rhombohedral LaAlO3 in R-3c, vacancy of O, net spin 1 μB at charge +1 and 0 μB at charge 0 by r²SCAN (remark: such barriers missed their lab check, and real ones can be far lower) -> classical barrier to electron trapping by the defect in charge state +1, from configuration-coordinate curves 0.03 eV, non-radiative electron-capture barrier by Marcus theory, starting from charge state +1 0.02 eV, Eb,p (classical, CC diagram, q = 0 before capture) 1.18 eV, activation barrier for capture of a hole at charge 0, Marcus model 1.29 eV
Si-I, C at an interstitial site next to substitutional Sn (C_i–Sn_Si), net spin 0 μB at charge 0 and 1 μB at charge -1 by r²SCAN (remark: such barriers missed their lab check, and real ones can be far lower) -> classical barrier to electron trapping by the defect in charge state 0, from configuration-coordinate curves 0.01 eV, non-radiative electron-capture barrier by Marcus theory, starting from charge state 0 0.01 eV, activation barrier for capture of a hole at charge -1, Marcus model 1.52 eV
bixbyite In2O3 in Ia-3, As on O's site, net spin 1 μB at charge +4 and 0 μB at charge +3 by HSE (remark: it has rearranged away from the named sites; one charge is never the lowest (negative U); the host also self-traps holes; such barriers missed their lab check, and real ones can be far lower) -> Eb,p (classical, CC diagram, q = +3 before capture) 0.08 eV, activation barrier for capture of a hole at charge +3, Marcus model 0.06 eV
monoclinic HfO2 in P21/c, Ba on Hf's site next to Ta on Hf's site, net spin 1 μB at charge +2 and 0 μB at charge +1 by HSE (remark: the host also self-traps holes; from an extrapolated curve; such barriers missed their lab check, and real ones can be far lower) -> Eb,p (classical, CC diagram, q = +1 before capture) 0.08 eV, activation barrier for capture of a hole at charge +1, Marcus model 0.11 eV
monoclinic Ga2O3, As at the Ga position (As_Ga), on the Ga site with 4 O neighbours at a mean 1.84 Å, net spin 0 μB at charge +2 and 1 μB at charge +1 by HISS (remark: one charge is never the lowest (negative U); from an extrapolated curve; such barriers missed their lab check, and real ones can be far lower) -> classical barrier to electron trapping by the defect in charge state +2, from configuration-coordinate curves 0.24 eV, non-radiative electron-capture barrier by Marcus theory, starting from charge state +2 0.23 eV
ZB GaAs, O at the As position (O_As), net spin 1 μB at charge 0 and 0 μB at charge -1 by HSE (remark: one charge is never the lowest (negative U); one vibration describes it poorly; such barriers missed their lab check, and real ones can be far lower) -> classical barrier to electron trapping by the defect in charge state 0, from configuration-coordinate curves 0.03 eV
4H-SiC, vacancy on the Si sublattice next to Cl at the C position (V_Si–Cl_C), on the hexagonal site of C and the quasi-cubic site of Si, net spin 1 μB at charge 0 and 0 μB at charge -1 by DD-r²SCAN (remark: from an extrapolated curve; such barriers missed their lab check, and real ones can be far lower) -> Eb,p (classical, CC diagram, q = -1 before capture) 2.49 eV
hafnon (HfSiO4), F at the O position (F_O), net spin 1 μB at charge 0 and 0 μB at charge -1 by r²SCAN (remark: one charge is never the lowest (negative U); such barriers missed their lab check, and real ones can be far lower) -> classical barrier to electron trapping by the defect in charge state 0, from configuration-coordinate curves 0.01 eV, non-radiative electron-capture barrier by Marcus theory, starting from charge state 0 0.01 eV, Eb,p (classical, CC diagram, q = -1 before capture) 1.08 eV, activation barrier for capture of a hole at charge -1, Marcus model 0.68 eV
beta-Si3N4 in P63/m, Ge at the Si position next to C at the Si position (Ge_Si–C_Si), net spin 1 μB at charge -1 and 0 μB at charge -2 by DD-r²SCAN (remark: such barriers missed their lab check, and real ones can be far lower) -> classical barrier to electron trapping by the defect in charge state -1, from configuration-coordinate curves 0.16 eV, non-radiative electron-capture barrier by Marcus theory, starting from charge state -1 0.01 eV, activation barrier for capture of a hole at charge -2, Marcus model 1.29 eV
anatase (TiO2), Sc at the Ti position (Sc_Ti), net spin 1 μB at charge 0 and 0 μB at charge -1 by HSE (remark: the same atoms are lower as another defect; such barriers missed their lab check, and real ones can be far lower) -> classical barrier to electron trapping by the defect in charge state 0, from configuration-coordinate curves 0.37 eV
wurtzite GaN, vacancy on the Ga sublattice next to Zn at the Ga position (V_Ga–Zn_Ga), net spin 1 μB at charge +1 and 0 μB at charge 0 by r²SCAN (remark: the same atoms are lower as another defect; from an extrapolated curve; such barriers missed their lab check, and real ones can be far lower) -> Eb,p (classical, CC diagram, q = 0 before capture) 0.06 eV
rutile GeO2, W at the Ge position (W_Ge), net spin 0 μB at charge +2 and 1 μB at charge +1 by r²SCAN (remark: such barriers missed their lab check, and real ones can be far lower) -> classical barrier to electron trapping by the defect in charge state +2, from configuration-coordinate curves 0.27 eV, non-radiative electron-capture barrier by Marcus theory, starting from charge state +2 0.27 eV, Eb,p (classical, CC diagram, q = +1 before capture) 0.00 eV, activation barrier for capture of a hole at charge +1, Marcus model 0.00 eV
low quartz (SiO2), Zr at the Si position next to S at the O position (Zr_Si–S_O), net spin 0 μB at charge +2 and 1 μB at charge +1, in a metastable form at charge +1 by HISS (remark: it has rearranged away from the named sites; a lower electronic state was found; the carrier changes its orbital on the way; one vibration describes it poorly; from an extrapolated curve; such barriers missed their lab check, and real ones can be far lower) -> classical barrier to electron trapping by the defect in charge state +2, from configuration-coordinate curves 1.18 eV
zinc blende ZnSe, Ti at the Zn position (Ti_Zn), net spin 0 μB at charge +2 and 1 μB at charge +1 by HISS (remark: such barriers missed their lab check, and real ones can be far lower) -> Eb,p (classical, CC diagram, q = +1 before capture) 0.09 eV, activation barrier for capture of a hole at charge +1, Marcus model 0.09 eV
InGaZnO4 in P2/m, vacancy on the Ga sublattice next to W at the In position (V_Ga–W_In), with its cations ordered, on the In site with 6 O neighbours at a mean 2.19 Å, net spin 1 μB at charge +1 and 0 μB at charge 0, in a metastable form at charge +1 by HISS (remark: the same atoms are lower as another defect; such barriers missed their lab check, and real ones can be far lower) -> classical barrier to electron trapping by the defect in charge state +1, from configuration-coordinate curves 0.25 eV, non-radiative electron-capture barrier by Marcus theory, starting from charge state +1 0.33 eV, activation barrier for capture of a hole at charge 0, Marcus model 0.00 eV